First-principles data

We ran HSE on K substituting for Al (K(Al)) in aluminum nitride AlN (charge -1, spin 1/2, about Cs symmetry, nucleus: Al with 4 N at 1.86 to 1.89 Å, 1.88 Å from the atom with the most spin, mean of 2 alike) (remark: the isotropic part lacks core polarization) and found that its isotropic ²⁷Al HFCC is -27.7 MHz and its ²⁷Al dipolar hyperfine coupling b (A∥ = a_iso + 2b) is 0.72 MHz.
When Si on Al's site next to Si on Al's site in theta-Al2O3 [C2/m] (charge +1, spin 1/2, on the Al site with 4 O at a mean 1.77 Å and the Al site with 4 O at a mean 1.77 Å, about Cs symmetry, nucleus: Al with 6 O at 1.85 to 1.99 Å, 3.28 Å from the atom with the most spin, mean of 2 alike) is calculated with PBEsol on HSE06 geometries (remark: this charge is never the stable one; the isotropic part lacks core polarization), the isotropic ²⁷Al HFCC is 39.6 MHz and the ²⁷Al dipolar hyperfine coupling b (A∥ = a_iso + 2b) is 1.68 MHz.